Simulation summary

monoclinic hafnium oxide [P2_1/c], La replacing Hf next to an interstitial Li atom (La(Hf)–Li(i)), charge +1, spin 1/2, about C1 symmetry, nucleus: O with 3 Hf at 2.03 to 2.13 Å, 2.74 Å from the atom with the most spin by HSE (remark: the sign means little, as η is near 1) => ¹⁷O C_Q 0.74 MHz, asymmetry of the EFG tensor 0.94